When the (010) facet of orthorhombic MnMoN$_{2}$ (Pbcm, #57) is calculated with r2SCAN, the surface energy is 2.3 J/m².

When the (111) facet of tau-Nb$_{2}$Ni$_{21}$B$_{6}$ (treated as non-magnetic) is calculated with r2SCAN, the surface energy is 2.4 J/m².

When the (211) facet of tetragonal Mg$_{8}$Ga$_{16}$Si$_{7}$CAs$_{32}$ (I$\bar{4}$2m, #121) is calculated with r2SCAN (remark: perhaps lowered by a distortion), the surface energy is 0.8 J/m².

We ran r2SCAN on the (331) surface of Heusler Pd2HfAl (Fm-3m) and found that its surface energy is 1.7 J/m².

When the (010) facet of orthorhombic Ag$_{2}$HgSiSe$_{3}$S (Pmn2$_{1}$, #31) is calculated with r2SCAN+rVV10, the surface energy is 0.3 J/m².

We ran r2SCAN+rVV10 on the (001) facet of orthorhombic Cu$_{2}$ZnSiTe$_{2}$Se$_{2}$ (Fmm2, #42) and found that its surface energy is 0.5 J/m².

When the (001) surface of Nb2H (C222) is calculated with r2SCAN+rVV10, the surface energy is 2.1 J/m².

When the (331) facet of cubic Zr$_{2}$CoNi (Fm$\bar{3}$m, #225) is calculated with r2SCAN, the surface energy is 1.9 J/m².

We ran r2SCAN on the (101) surface of Be15CdSn16P32 (P-4) and found that its surface energy is 1.0 J/m².

When the (11$\bar{2}$6) facet of rhombohedral As$_{4}$SeS$_{2}$ (R$\bar{3}$m, #166) is calculated with r2SCAN+D4 (remark: perhaps lowered by a distortion), the surface energy is 0.5 J/m².

We ran r2SCAN+rVV10 on the (11$\bar{2}$2) facet of α-quartz beryllium difluoride and found that its surface energy is 0.9 J/m².

When the (01$\bar{1}$2) facet of rhombohedral TiSn$_{15}$S$_{32}$ (R$\bar{3}$m, #166) is calculated with r2SCAN, the surface energy is 0.4 J/m².

We ran r2SCAN on the (001) facet of monoclinic Ta$_{2}$Nb$_{2}$C$_{3}$ (C2/m, #12) and found that its surface energy is 2.5 J/m².

We ran r2SCAN+rVV10 on the (103) facet of tetragonal Ga$_{2}$GeS (I$\bar{4}$2d, #122) and found that its surface energy is 0.9 J/m².

We ran r2SCAN on the (112) facet of monoclinic LiMgAlSe$_{3}$ (Cm, #8) and found that its surface energy is 0.6 J/m².

We ran r2SCAN on the (01$\bar{1}$3) facet of trigonal LiGdZn$_{2}$Ge$_{2}$ (P$\bar{3}$m1, #164) and found that its surface energy is 0.9 J/m².